thortveitite-type cadmium pyrovanadate; HSE06; minimum vertical separation between the two lowest conduction bands near the CBM (HSE06, up to 5 eV): 0.37 eV
beta-NaFeO2-type magnesium tin nitride; HSE06; minimum vertical separation between the two lowest conduction bands near the CBM (HSE06, up to 5 eV): 2.57 eV
YAlN2 (Pna21); HSE06; minimum vertical separation between the two lowest conduction bands near the CBM (HSE06, up to 5 eV): 0.54 eV
YInN2 (Pna21); HSE06; minimum vertical separation between the two lowest conduction bands near the CBM (HSE06, up to 5 eV): 1.73 eV
N$_3$TaZn$_2$ (Cmc2$_1$); HSE06; minimum vertical separation between the two lowest conduction bands near the CBM (HSE06, up to 5 eV): 0.94 eV
high-temperature barium metasilicate; HSE06; minimum vertical separation between the two lowest conduction bands near the CBM (HSE06, up to 5 eV): 1.05 eV
CaPt3O6 (Cmmm); HSE06; minimum vertical separation between the two lowest conduction bands near the CBM (HSE06, up to 5 eV): 0.22 eV
orthorhombic lanthanum indium oxide (Pnma); HSE06; minimum vertical separation between the two lowest conduction bands near the CBM (HSE06, up to 5 eV): 2.14 eV